Calculated properties

compound; space group; system; theory; remark; E_surf [J m⁻²]
LiLaMg2(110); P4/nmm; -; r²SCAN; -; 0.85
TlBi2AuTe4(0001); R-3m; -; r²SCAN+rVV10; -; 0.24
TlV3O9(11-2); Cc; -; r²SCAN+rVV10; may be polar; 0.66
ZnSiSe3(101); I-42d; -; r²SCAN+rVV10; may be polar; 0.65
FeCo4Ni2CuB4(10-1); Pm; -; r²SCAN; -; 2.47
Ta2W3Ge2Si8(110); I4/mmm; -; r²SCAN+rVV10; -; 2.52
CuBeSi3As5(1-10); P1; -; r²SCAN; may be polar; 0.95
CaLaAg2O4(102); P4/mmm; -; GGA-PBEsol; perhaps lowered by a distortion; 0.42
MgCu2Sn(20-23); P6_3/mmc; -; r²SCAN; -; 0.83
Cs3AsTe4(110); Pnma; -; r²SCAN+rVV10; perhaps lowered by a distortion; 0.25
Sc3TiN4; Cmmm; (201) surface; r²SCAN; -; 1.35
cubic indium sesquioxide(111); -; -; r²SCAN; -; 1.01
C54 NbSi2; Fddd; (311) surface; r²SCAN; -; 1.92
Mg3W2Mo3N10(11-20); R3m; -; r²SCAN; -; 3.40
Ti6NbN7(3-2-12); R-3; -; r²SCAN; -; 1.45
La2W2O9(10-1); P-1; -; r²SCAN; -; 0.63